Computed values

Q: What does r2SCAN meta-GGA give for the (131) surface of Mn2B3 [Cmcm]?
A: The H₂O adsorption energy ΔE_ads in the molecular state from r2SCAN is -0.70 eV.

Task: estimate the r2SCAN meta-GGA result for the trigonal Li₅Cu₂Ge₂ (112̄0) surface [P3̄m1, trigonal].
Answer: H₂O adsorption energy ΔE_ads in the molecular state from r2SCAN -1.03 eV

Q: What does r2SCAN meta-GGA give for the (110) surface of Nb6Co16Ge7 [Fm-3m]?
A: The H₂O adsorption energy ΔE_ads in the molecular state from r2SCAN is -0.92 eV.

Task: estimate the r2SCAN meta-GGA result for the (0001) surface of TmFe2Al [P63/mmc].
Answer: H₂O adsorption energy ΔE_ads in the molecular state from r2SCAN -1.01 eV